DFT results

ordered Ba$_{0.5}$Sr$_{0.5}$Cu$_3$Si (P$\bar{4}$m2), superlattice with 1/1 periodicity by PBEsol => density of electronic states g(E) within roughly 0.4 eV on either side of the Fermi level 0.431 states/eV per atom, highest Gamma-point phonon wavenumber of the calculated cell 337.3 1/cm
BiSc$_3$SbTe (P2/m), superlattice with 1/1 periodicity by HSE06 => density of electronic states g(E) within roughly 0.4 eV on either side of the Fermi level 0.340 states/eV per atom